A neutral V_{Ni} center (site 3 of 3) in Ca₂Ni₃P₄ in P4̄m2 (36-atom cell) was studied in PBEsol, where its near-Fermi-level density of states (DOS, window half-width ≈ 0.4 eV) equals 0.482 states/eV per atom.